Computed values

a (010)-oriented Cd11VC12N24 surface in No. 12 was studied in r2SCAN meta-GGA, where its γ_surf equals 0.56 J m-2. a (102)-oriented Ga4GeSb2Se surface in No. 82 was studied in r2SCAN+rVV10, where its γ_surf equals 0.72 J m-2. Within DFT-LDA, the (11-22) surface of C40 NbSi2 in P6222 is found to have a γ_surf of 2.47 J m-2. Within r2SCAN meta-GGA, a (10-11)-oriented Zr9Hf3O4 surface in No. 155 is found to have a γ_surf of 2.01 J m-2.